First-principles data

crystal  space group  case  method  remark  quadrupole coupling constant of ⁶⁷Zn [MHz]  spin density integrated over the atom's Voronoi cell [electrons]
diamond cubic silicon  Fd-3m  zinc on a lattice site adjacent to zinc on a lattice site, charge -1, spin 1/2, about C2h symmetry, nucleus: Zn with 3 Si at 2.33 to 2.38 Å and 1 Zn at 2.87 Å, part of the defect, 2.38 Å from the atom with the most spin, mean of 2 alike  PBEsol on HSE06 geometries  probably depends on the cell's size  56.3  0.051
wurtzite ZnO  P63mc  As on Zn's site, charge +2, spin 1/2, about C3v symmetry, nucleus: Zn with 4 O at 1.96 to 2.03 Å, 5.13 Å from the atom with the most spin  DD-PBE0 on HSE06 geometries  this charge is never the stable one  10.5  0.002